We ran r2SCAN+rVV10 on O$_{3}$* on m-HfO$_{2}$(001) fluorinated with 7.6 bridging F per nm² (molecularly adsorbed at 0.95 per nm²) (remark: one of several forms of this termination; the surface is metastable, as it has a lower form) and found that its closest bonding distance of adsorbate O to surface Hf is 2.40 Å and its largest adsorption-induced change in O-O bond length is 0.023 Å.